Calculated properties

[HSE06] NaFeF3 in Pnma, (100) surface, 11.3 Å film: mean distance to the nearest neighbour = 2.045 Å, distance between the film's outermost nuclei = 10.35 Å, shortest distance between two atoms = 1.899 Å
[HSE06] BaCuSbSe3 in P21/m, (010) surface, 8.2 Å film: mean distance to the nearest neighbour = 2.604 Å, distance between the film's outermost nuclei = 6.874 Å, shortest distance between two atoms = 2.357 Å
[r²SCAN] (11-20) rhombohedral V2AlC surface in R3m, film thickness 7.2 Å: mean distance to the nearest neighbour = 2.115 Å, distance between the film's outermost nuclei = 5.886 Å, shortest distance between two atoms = 1.897 Å
[r²SCAN] (11-20) rhombohedral Mo2AlC surface in R3m, film thickness 7.5 Å: mean distance to the nearest neighbour = 2.210 Å, distance between the film's outermost nuclei = 6.307 Å, shortest distance between two atoms = 1.993 Å